| compound | system | functional | remark | relative electronic energy of the doublet state (quartet = 0) [eV] |
|---|---|---|---|---|
| gaseous WOF | name: fluorooxotungsten | PBE0-D3(BJ)//ωB97X-D3(BJ) | the doublet is spin-contaminated, so the true gap may differ much | 0.53 |
| gaseous Ta(SH)⁻ | quartet, anion of: (sulfanyl)tantalum | B2GP-PLYP-D3(BJ)//ωB97X-D3(BJ) | the doublet is spin-contaminated, so the true gap may differ much | 0.45 |
| gaseous VOF⁻ | quartet, anion of: fluorooxovanadium | B2GP-PLYP-D3(BJ)//ωB97X-D3(BJ) | the doublet is spin-contaminated, so the true gap may differ much | 0.46 |
| gaseous CoBr(CO)2⁺ | quartet, cation of: bromodicarbonylcobalt | B2GP-PLYP-D3(BJ)//ωB97X-D3(BJ) | - | 0.41 |
| gaseous IrF3(NH2) | name: amidotrifluoroiridium | ωB97M-V//ωB97X-D3(BJ) | - | 0.25 |
| gaseous RhF(OH) | name: fluoro(hydroxo)rhodium | r2SCAN-D4//ωB97X-D3(BJ) | the doublet is spin-contaminated, so the true gap may differ much | 0.19 |
| gaseous W(CO)2(N2)⁺ | quartet, cation of: dicarbonyl(dinitrogen)tungsten | r2SCAN-D4//ωB97X-D3(BJ) | - | 0.03 |
| gaseous RuF(NH2)⁺ | quartet, cation of: amidofluororuthenium | ωB97M-V//ωB97X-D3(BJ) | the doublet is spin-contaminated, so the true gap may differ much | 0.17 |
| gaseous CoCp(CNMe)⁺ | quartet, cation of: (cyclopentadienyl)(methyl isocyanide)cobalt | PBE0-D3(BJ)//ωB97X-D3(BJ) | the doublet is spin-contaminated, so the true gap may differ much | 0.42 |
| gaseous FeCl(CO)2 | name: dicarbonylchloroiron | B2GP-PLYP-D3(BJ)//ωB97X-D3(BJ) | a ground state's spin is unsure; spin-contaminated | -0.22 |
| gaseous MoCl4(NCMe)⁻ | quartet, anion of: (acetonitrile)tetrachloromolybdenum | B2GP-PLYP-D3(BJ)//ωB97X-D3(BJ) | the doublet is spin-contaminated, so the true gap may differ much | 0.55 |
| gaseous V(OH)3⁻ | quartet, anion of: trihydroxovanadium | r2SCAN-D4//ωB97X-D3(BJ) | the doublet is spin-contaminated, so the true gap may differ much | 0.35 |
| gaseous RhCl2 | name: rhodium dichloride | PBE0-D3(BJ)//ωB97X-D3(BJ) | the doublet is spin-contaminated, so the true gap may differ much | 0.35 |
| gaseous PdOCl | name: chlorooxopalladium | r2SCAN-D4//ωB97X-D3(BJ) | the doublet is spin-contaminated, so the true gap may differ much | 0.22 |
| gaseous MoClBr3⁻ | quartet, anion of: tribromochloromolybdenum | ωB97M-V//ωB97X-D3(BJ) | the doublet is spin-contaminated, so the true gap may differ much | 0.43 |
| gaseous Nb(NEt2)3⁻ | quartet, anion of: tris(diethylamido)niobium | B2GP-PLYP-D3(BJ)//ωB97X-D3(BJ) | - | 0.32 |